Simulation summary

[r2SCAN] ZnNiCoNb (F-43m, No. 216): mean spins with what they induce (Co) = 1.99 μB
[r2SCAN] Y2Ni3RhGa4 (P-4m2): theoretical band gap = 0.0 eV
[r2SCAN] ZnAg4 (R-3m, No. 166): formation energy = 0.0 eV per atom
[r2SCAN] In5Pd4Ba2 (Fmmm, No. 69): interband ε2 (0.5 eV) = 95, interband ε2 (0.75 eV) = 52, interband ε2 (1 eV) = 30, interband ε2 (1.25 eV) = 22, interband ε2 (1.5 eV) = 17, interband ε2 (2 eV) = 8.6